Relaxed structures from a DFT study of interstitial Be at the Frank partial of interstitial type in Si (Fd-3m)

They can include metastable forms and reference structures, such as a clean host or a free molecule. Learned potentials proposed many of the starting structures, and made any amorphous part.

The defect in the dipole's cell (BeSi624, charge +1, net moment 1 μB), relaxed in r2SCAN:
625
Lattice="20.0514 -20.3168 -0.0005 20.2121 20.3168 -0.0013 0 0 15.3992" pbc="T T T"
Si 25.359 -12.397 0.02
Si 18.648 -9.758 0.018
Si 14.145 -9.118 0.002
Si 20.895 -9.018 0.039
Si 14.147 -6.738 0.042
Si 25.579 6.776 0.036
Si 18.803 9.02 0.038
Si 25.593 9.172 -0.001
Si 21.052 9.767 0.015
Si 14.336 12.401 0.021
Si 25.373 -10.055 0.058
Si 27.658 -9.528 0.102
Si 27.652 -7.147 0.119
Si 20.911 -6.671 0.078
Si 29.917 -6.569 0.131
Si 23.187 -5.996 0.099
Si 16.378 -5.881 0.066
Si 23.215 -3.628 0.138
Si 16.385 -3.506 0.117
Si 11.798 -2.805 0.119
Si 18.661 -2.734 0.127
Si 21.044 2.746 0.126
Si 27.963 2.683 0.069
Si 23.327 3.52 0.114
Si 16.455 3.605 0.139
Si 23.343 5.902 0.063
Si 16.5 5.981 0.099
Si 9.779 6.559 0.131
Si 18.78 6.668 0.077
Si 12.043 7.141 0.119
Si 12.04 9.522 0.102
Si 14.323 10.056 0.058
Si 29.929 -4.173 0.177
Si 25.496 -2.943 0.165
Si 18.708 -0.363 0.191
Si 20.982 0.375 0.19
Si 14.167 2.897 0.167
Si 9.757 4.163 0.176
Si 25.449 -0.545 0.277
Si 14.173 0.477 0.279
Si 11.912 -0.29 0.425
Si 27.689 0.181 0.431
Si 8.295 -1.336 1.472
Si 31.417 1.351 1.52
Si 6.007 -1.136 1.598
Si 33.703 1.166 1.603
Si 35.842 -1.942 1.747
Si 33.735 -1.098 1.686
Si 5.948 1.125 1.655
Si 3.837 1.954 1.74
Si 37.806 1.985 1.735
Si 22.082 18.347 1.732
Si 19.74 -19.147 1.751
Si 17.563 -15.99 1.84
Si 6.385 -4.766 1.839
Si 8.502 -3.63 1.839
Si 31.154 3.703 1.79
Si 33.3 4.807 1.823
Si 22.129 16.005 1.834
Si 19.934 19.158 1.751
Si 24.116 -16.064 1.87
Si 19.758 -15.202 1.857
Si 26.443 -13.255 1.945
Si 13.094 -13.179 1.87
Si 19.756 -12.871 1.899
Si 15.278 -12.217 1.89
Si 21.991 -12.148 1.92
Si 15.279 -9.859 1.926
Si 10.819 -9.547 1.891
Si 17.507 -9.013 1.947
Si 10.86 -7.174 1.888
Si 33.328 -4.734 1.901
Si 35.621 -4.244 1.87
Si 6.361 4.737 1.899
Si 26.762 6.015 1.938
Si 28.853 7.243 1.884
Si 22.203 9.026 1.942
Si 28.9 9.618 1.888
Si 24.431 9.882 1.919
Si 17.706 12.155 1.918
Si 24.436 12.241 1.884
Si 19.941 12.881 1.896
Si 26.615 13.225 1.864
Si 13.251 13.256 1.947
Si 19.935 15.213 1.853
Si 28.741 -10.445 2.031
Si 22.009 -9.813 1.961
Si 24.285 -9.192 1.986
Si 31 -7.5 2.042
Si 24.301 -6.83 2.022
Si 17.518 -6.651 1.989
Si 26.583 -6.219 2.049
Si 12.981 -6.016 1.971
Si 19.779 -5.884 2.008
Si 12.967 -3.583 2.035
Si 19.806 -3.521 2.049
Si 15.228 -2.729 2.05
Si 24.502 2.723 2.027
Si 19.89 3.528 2.045
Si 26.791 3.558 1.99
Si 19.924 5.892 2.004
Si 13.111 6.208 2.047
Si 22.189 6.663 1.982
Si 15.392 6.827 2.021
Si 8.695 7.493 2.041
Si 15.413 9.191 1.985
Si 17.688 9.819 1.959
Si 10.956 10.438 2.031
Si 26.609 -3.816 2.084
Si 28.89 -3.182 2.142
Si 22.092 -2.798 2.067
Si 22.112 -0.421 2.124
Si 17.569 0.424 2.123
Si 17.599 2.8 2.066
Si 10.792 3.157 2.136
Si 13.072 3.801 2.083
Si 15.303 -0.335 2.176
Si 24.376 0.33 2.176
Si 28.777 -0.755 2.425
Si 10.874 0.721 2.425
Si 8.822 -0.067 3.335
Si 30.812 0.067 3.349
Si 5.029 -1.928 3.545
Si 32.512 -1.579 3.588
Si 2.873 -1.161 3.648
Si 7.147 1.596 3.576
Si 34.651 1.956 3.564
Si 20.751 -18.344 3.682
Si 36.84 -1.139 3.67
Si 2.837 1.152 3.664
Si 36.804 1.174 3.65
Si 18.926 18.353 3.682
Si 20.83 -16.002 3.777
Si 23.047 -15.266 3.799
Si 16.457 -15.219 3.763
Si 23.079 -12.953 3.842
Si 16.436 -12.897 3.811
Si 18.649 -12.096 3.828
Si 11.96 -10.218 3.814
Si 9.708 -6.53 3.803
Si 5.18 -4.217 3.755
Si 9.725 -4.141 3.788
Si 32.239 -3.872 3.818
Si 7.444 3.88 3.82
Si 29.949 4.161 3.784
Si 34.493 4.246 3.75
Si 30.001 6.562 3.789
Si 32.129 7.734 3.796
Si 25.595 9.165 3.84
Si 27.745 10.256 3.814
Si 21.054 12.108 3.824
Si 27.787 12.62 3.794
Si 23.266 12.915 3.805
Si 16.615 12.958 3.841
Si 23.226 15.238 3.764
Si 16.642 15.272 3.798
Si 18.858 16.01 3.774
Si 25.359 -12.398 3.871
Si 25.373 -10.056 3.909
Si 18.651 -9.756 3.869
Si 14.12 -9.154 3.853
Si 20.899 -9.012 3.889
Si 14.134 -6.763 3.892
Si 20.92 -6.662 3.929
Si 23.198 -5.978 3.95
Si 16.369 -5.894 3.917
Si 23.339 3.519 3.948
Si 23.348 5.901 3.904
Si 16.5 5.981 3.949
Si 18.781 6.668 3.926
Si 25.591 6.764 3.865
Si 18.803 9.02 3.887
Si 21.053 9.766 3.864
Si 14.324 10.055 3.909
Si 14.337 12.399 3.872
Si 27.657 -9.529 3.953
Si 27.652 -7.148 3.97
Si 29.917 -6.57 3.983
Si 29.931 -4.176 4.031
Si 23.236 -3.603 3.989
Si 16.379 -3.515 3.968
Si 25.522 -2.9 4.018
Si 11.797 -2.805 3.97
Si 18.657 -2.738 3.978
Si 18.705 -0.366 4.041
Si 20.98 0.374 4.04
Si 21.05 2.746 3.968
Si 27.895 2.801 3.963
Si 14.168 2.897 4.017
Si 16.455 3.606 3.988
Si 9.757 4.163 4.026
Si 9.779 6.559 3.981
Si 12.044 7.14 3.969
Si 12.04 9.522 3.953
Si 25.505 -0.48 4.129
Si 14.173 0.476 4.129
Si 11.912 -0.291 4.275
Si 27.764 0.285 4.277
Si 8.294 -1.336 5.322
Si 31.375 1.357 5.327
Si 6.006 -1.136 5.447
Si 33.723 -1.11 5.514
Si 5.945 1.125 5.506
Si 33.662 1.151 5.454
Si 19.739 -19.148 5.603
Si 35.833 -1.945 5.59
Si 3.833 1.953 5.592
Si 37.805 1.983 5.588
Si 22.081 18.346 5.584
Si 19.933 19.157 5.604
Si 24.116 -16.065 5.721
Si 17.551 -15.992 5.684
Si 19.749 -15.203 5.703
Si 13.083 -13.196 5.718
Si 19.756 -12.872 5.748
Si 15.267 -12.223 5.738
Si 10.811 -9.567 5.739
Si 10.856 -7.188 5.736
Si 6.384 -4.768 5.69
Si 33.327 -4.73 5.747
Si 35.622 -4.246 5.719
Si 8.501 -3.631 5.69
Si 31.188 3.655 5.685
Si 6.361 4.736 5.749
Si 33.301 4.795 5.69
Si 28.845 7.208 5.728
Si 28.894 9.591 5.733
Si 24.436 12.237 5.731
Si 19.942 12.88 5.746
Si 26.615 13.223 5.715
Si 19.935 15.212 5.703
Si 22.129 16.003 5.684
Si 26.443 -13.256 5.795
Si 21.99 -12.147 5.77
Si 15.275 -9.866 5.775
Si 22.01 -9.812 5.811
Si 24.286 -9.188 5.835
Si 17.503 -9.015 5.796
Si 17.518 -6.654 5.838
Si 12.977 -6.025 5.82
Si 26.727 6.038 5.81
Si 22.193 6.661 5.828
Si 22.204 9.024 5.79
Si 15.413 9.191 5.836
Si 17.689 9.818 5.81
Si 24.434 9.876 5.764
Si 17.707 12.153 5.769
Si 13.25 13.259 5.795
Si 28.741 -10.446 5.881
Si 31.001 -7.5 5.892
Si 24.305 -6.825 5.871
Si 26.585 -6.211 5.897
Si 19.78 -5.883 5.857
Si 26.617 -3.804 5.932
Si 12.965 -3.589 5.884
Si 19.808 -3.519 5.898
Si 22.096 -2.792 5.916
Si 15.226 -2.733 5.899
Si 24.47 2.74 5.893
Si 17.602 2.799 5.914
Si 19.894 3.528 5.892
Si 26.729 3.6 5.874
Si 13.073 3.801 5.932
Si 19.927 5.892 5.852
Si 13.112 6.207 5.897
Si 15.393 6.827 5.871
Si 8.695 7.492 5.891
Si 10.957 10.438 5.882
Si 28.895 -3.164 5.986
Si 22.118 -0.416 5.972
Si 15.302 -0.338 6.026
Si 24.382 0.345 6.024
Si 17.568 0.423 5.973
Si 10.793 3.157 5.986
Si 28.806 -0.726 6.274
Si 10.875 0.721 6.275
Si 8.823 -0.066 7.183
Si 30.849 0.077 7.186
Si 5.029 -1.926 7.395
Si 32.524 -1.583 7.435
Si 7.148 1.596 7.424
Si 34.639 1.945 7.402
Si 20.744 -18.344 7.536
Si 2.873 -1.16 7.499
Si 36.828 -1.142 7.517
Si 2.832 1.153 7.517
Si 36.793 1.172 7.5
Si 18.916 18.353 7.532
Si 20.824 -16.002 7.625
Si 23.043 -15.266 7.647
Si 16.461 -15.223 7.617
Si 5.178 -4.215 7.604
Si 9.725 -4.146 7.637
Si 29.958 4.171 7.636
Si 34.504 4.236 7.605
Si 29.993 6.562 7.647
Si 32.123 7.73 7.643
Si 27.788 12.61 7.643
Si 23.226 15.235 7.614
Si 16.641 15.272 7.647
Si 18.857 16.01 7.624
Si 23.079 -12.953 7.691
Si 16.432 -12.901 7.658
Si 25.359 -12.397 7.72
Si 18.645 -12.097 7.676
Si 11.957 -10.223 7.665
Si 18.65 -9.757 7.717
Si 14.118 -9.157 7.702
Si 20.898 -9.011 7.738
Si 14.133 -6.766 7.741
Si 9.707 -6.537 7.651
Si 32.242 -3.872 7.669
Si 7.445 3.88 7.67
Si 25.571 6.78 7.735
Si 18.804 9.019 7.737
Si 25.588 9.173 7.698
Si 21.055 9.764 7.714
Si 27.747 10.243 7.663
Si 21.054 12.106 7.674
Si 14.335 12.403 7.722
Si 23.268 12.912 7.654
Si 16.615 12.958 7.691
Si 25.373 -10.054 7.757
Si 27.658 -9.527 7.802
Si 27.652 -7.145 7.817
Si 20.92 -6.661 7.778
Si 29.916 -6.565 7.83
Si 23.199 -5.976 7.798
Si 16.368 -5.896 7.766
Si 23.238 -3.6 7.838
Si 16.379 -3.516 7.817
Si 11.797 -2.808 7.819
Si 18.657 -2.738 7.827
Si 21.04 2.748 7.825
Si 27.894 2.818 7.81
Si 23.318 3.526 7.813
Si 16.458 3.605 7.838
Si 23.336 5.907 7.763
Si 16.502 5.981 7.798
Si 9.779 6.559 7.831
Si 18.784 6.668 7.776
Si 12.044 7.14 7.818
Si 12.041 9.521 7.802
Si 14.324 10.057 7.759
Si 29.932 -4.168 7.874
Si 25.524 -2.894 7.864
Si 18.707 -0.366 7.89
Si 20.982 0.376 7.889
Si 14.169 2.896 7.866
Si 9.758 4.163 7.876
Si 25.508 -0.473 7.974
Si 14.173 0.476 7.978
Si 11.912 -0.292 8.124
Si 27.764 0.3 8.116
Si 8.296 -1.336 9.17
Si 31.372 1.36 9.172
Si 6.008 -1.136 9.297
Si 33.658 1.155 9.306
Si 35.828 -1.943 9.444
Si 33.718 -1.106 9.368
Si 5.948 1.125 9.354
Si 3.838 1.954 9.439
Si 37.788 1.982 9.442
Si 22.079 18.346 9.432
Si 19.726 -19.148 9.457
Si 17.553 -15.993 9.538
Si 6.384 -4.766 9.536
Si 8.501 -3.63 9.537
Si 31.187 3.656 9.541
Si 33.3 4.797 9.537
Si 22.129 16.003 9.533
Si 19.93 19.157 9.451
Si 24.115 -16.064 9.568
Si 19.75 -15.204 9.555
Si 26.443 -13.256 9.644
Si 13.084 -13.194 9.563
Si 19.756 -12.872 9.595
Si 15.267 -12.222 9.585
Si 21.991 -12.147 9.618
Si 15.275 -9.866 9.623
Si 10.811 -9.566 9.589
Si 17.504 -9.015 9.645
Si 10.857 -7.187 9.585
Si 33.326 -4.727 9.599
Si 35.621 -4.245 9.569
Si 6.36 4.736 9.597
Si 28.847 7.208 9.585
Si 22.202 9.026 9.645
Si 28.894 9.591 9.59
Si 24.432 9.88 9.623
Si 17.706 12.155 9.619
Si 24.435 12.239 9.585
Si 19.941 12.88 9.596
Si 26.614 13.225 9.56
Si 13.249 13.261 9.647
Si 19.934 15.212 9.553
Si 28.741 -10.446 9.729
Si 22.01 -9.812 9.659
Si 24.286 -9.188 9.684
Si 31 -7.5 9.738
Si 24.304 -6.825 9.719
Si 17.518 -6.653 9.686
Si 26.584 -6.211 9.745
Si 12.977 -6.024 9.669
Si 19.78 -5.883 9.706
Si 12.965 -3.589 9.733
Si 19.809 -3.519 9.747
Si 15.226 -2.732 9.748
Si 24.471 2.74 9.747
Si 19.891 3.528 9.749
Si 26.73 3.602 9.724
Si 19.925 5.892 9.706
Si 26.727 6.041 9.666
Si 13.112 6.207 9.746
Si 22.19 6.663 9.688
Si 15.393 6.827 9.72
Si 8.696 7.492 9.74
Si 15.413 9.191 9.685
Si 17.689 9.818 9.66
Si 10.956 10.438 9.73
Si 26.615 -3.804 9.779
Si 28.893 -3.165 9.831
Si 22.096 -2.792 9.765
Si 22.118 -0.416 9.821
Si 17.568 0.423 9.822
Si 17.6 2.799 9.767
Si 10.794 3.157 9.835
Si 13.073 3.801 9.782
Si 15.302 -0.337 9.875
Si 24.384 0.345 9.872
Si 28.789 -0.726 10.112
Si 10.875 0.721 10.124
Si 8.823 -0.067 11.033
Si 30.821 0.081 11.025
Si 5.03 -1.928 11.243
Si 32.509 -1.57 11.289
Si 2.874 -1.161 11.347
Si 7.149 1.596 11.274
Si 34.615 1.952 11.262
Si 20.752 -18.344 11.38
Si 36.832 -1.138 11.365
Si 2.838 1.152 11.363
Si 36.776 1.174 11.359
Si 18.919 18.355 11.382
Si 20.829 -16.002 11.474
Si 23.047 -15.265 11.496
Si 16.462 -15.22 11.47
Si 23.079 -12.953 11.54
Si 16.438 -12.897 11.504
Si 18.65 -12.096 11.523
Si 11.96 -10.216 11.516
Si 9.707 -6.529 11.498
Si 5.18 -4.217 11.453
Si 9.725 -4.141 11.485
Si 32.238 -3.865 11.521
Si 7.444 3.88 11.519
Si 29.947 4.159 11.49
Si 34.499 4.245 11.455
Si 30.002 6.563 11.504
Si 32.13 7.736 11.49
Si 27.743 10.261 11.508
Si 21.054 12.108 11.524
Si 27.787 12.624 11.49
Si 23.266 12.915 11.505
Si 16.614 12.961 11.542
Si 23.226 15.238 11.464
Si 16.639 15.276 11.498
Si 18.856 16.011 11.474
Si 25.359 -12.398 11.569
Si 25.372 -10.056 11.606
Si 18.652 -9.756 11.565
Si 14.121 -9.153 11.551
Si 20.9 -9.012 11.587
Si 14.134 -6.762 11.591
Si 20.919 -6.662 11.627
Si 23.198 -5.979 11.647
Si 16.369 -5.894 11.615
Si 23.344 5.904 11.618
Si 16.5 5.981 11.649
Si 18.78 6.669 11.627
Si 25.584 6.774 11.598
Si 18.803 9.02 11.588
Si 25.592 9.172 11.553
Si 21.052 9.767 11.566
Si 14.324 10.056 11.608
Si 14.336 12.401 11.57
Si 27.657 -9.529 11.65
Si 27.651 -7.148 11.665
Si 29.916 -6.57 11.677
Si 29.93 -4.176 11.718
Si 23.235 -3.604 11.687
Si 16.379 -3.515 11.666
Si 25.521 -2.901 11.713
Si 11.798 -2.805 11.668
Si 18.657 -2.738 11.676
Si 18.706 -0.366 11.739
Si 20.98 0.374 11.738
Si 21.045 2.747 11.679
Si 27.886 2.805 11.661
Si 14.167 2.897 11.716
Si 23.329 3.522 11.672
Si 16.455 3.606 11.688
Si 9.758 4.163 11.725
Si 9.779 6.559 11.68
Si 12.044 7.141 11.668
Si 12.04 9.522 11.651
Si 25.5 -0.481 11.827
Si 14.173 0.476 11.828
Si 11.912 -0.29 11.974
Si 27.756 0.287 11.967
Si 8.295 -1.336 13.02
Si 31.317 1.378 13.032
Si 6.007 -1.136 13.146
Si 33.718 -1.083 13.209
Si 5.948 1.125 13.204
Si 33.625 1.183 13.178
Si 19.741 -19.148 13.3
Si 35.828 -1.932 13.29
Si 3.837 1.954 13.288
Si 37.806 1.984 13.281
Si 22.082 18.346 13.282
Si 19.934 19.158 13.301
Si 24.116 -16.064 13.418
Si 17.561 -15.991 13.384
Si 19.756 -15.202 13.403
Si 13.102 -13.165 13.41
Si 19.756 -12.872 13.446
Si 15.285 -12.21 13.433
Si 10.816 -9.547 13.436
Si 10.859 -7.174 13.433
Si 6.385 -4.765 13.388
Si 33.325 -4.73 13.445
Si 35.617 -4.236 13.418
Si 8.502 -3.63 13.388
Si 31.191 3.743 13.422
Si 6.361 4.737 13.447
Si 33.331 4.824 13.409
Si 28.844 7.247 13.421
Si 28.895 9.62 13.431
Si 24.436 12.242 13.434
Si 19.941 12.882 13.445
Si 26.615 13.226 13.413
Si 19.934 15.213 13.402
Si 22.129 16.004 13.383
Si 26.443 -13.255 13.493
Si 21.991 -12.148 13.468
Si 15.282 -9.854 13.472
Si 22.009 -9.814 13.509
Si 24.285 -9.192 13.533
Si 17.509 -9.01 13.494
Si 17.519 -6.65 13.536
Si 12.981 -6.016 13.518
Si 26.749 6.026 13.529
Si 22.189 6.663 13.536
Si 22.203 9.026 13.494
Si 15.412 9.191 13.535
Si 17.688 9.819 13.51
Si 24.431 9.883 13.472
Si 17.706 12.155 13.469
Si 13.249 13.259 13.494
Si 28.741 -10.445 13.579
Si 31 -7.498 13.588
Si 24.3 -6.831 13.569
Si 26.582 -6.221 13.594
Si 19.78 -5.883 13.555
Si 26.606 -3.818 13.627
Si 12.967 -3.583 13.583
Si 19.806 -3.52 13.596
Si 22.092 -2.798 13.614
Si 15.227 -2.729 13.598
Si 24.487 2.729 13.605
Si 17.6 2.8 13.616
Si 19.89 3.528 13.598
Si 26.758 3.582 13.589
Si 13.072 3.801 13.632
Si 19.924 5.892 13.555
Si 13.111 6.208 13.596
Si 15.392 6.827 13.57
Si 8.696 7.493 13.59
Si 10.956 10.439 13.58
Si 28.89 -3.191 13.678
Si 22.112 -0.421 13.67
Si 15.303 -0.335 13.725
Si 24.375 0.331 13.725
Si 17.569 0.424 13.672
Si 10.793 3.157 13.685
Si 28.761 -0.768 13.967
Si 10.875 0.721 13.974
Si 8.822 -0.067 14.883
Si 30.831 -0.008 14.865
Si 5.031 -1.927 15.094
Si 32.571 -1.599 15.148
Si 7.148 1.596 15.124
Si 34.655 1.964 15.097
Be 30.3 2.27 15.084
Si 20.752 -18.343 15.23
Si 2.875 -1.16 15.197
Si 36.833 -1.139 15.215
Si 2.838 1.153 15.213
Si 36.805 1.174 15.196
Si 18.921 18.354 15.23
Si 20.829 -16.001 15.325
Si 23.047 -15.265 15.347
Si 16.482 -15.214 15.319
Si 5.18 -4.216 15.304
Si 9.726 -4.141 15.336
Si 34.527 4.251 15.313
Si 30.072 6.769 15.337
Si 32.201 7.832 15.342
Si 27.788 12.621 15.342
Si 23.226 15.238 15.314
Si 16.639 15.278 15.345
Si 18.857 16.011 15.323
Si 23.079 -12.952 15.391
Si 16.438 -12.894 15.358
Si 18.65 -12.096 15.376
Si 11.991 -10.148 15.364
Si 9.709 -6.53 15.35
Si 32.24 -3.884 15.373
Si 7.444 3.88 15.369
Si 29.861 4.439 15.352
Si 27.745 10.257 15.362
Si 21.054 12.108 15.374
Si 23.266 12.916 15.355
Si 16.614 12.962 15.39
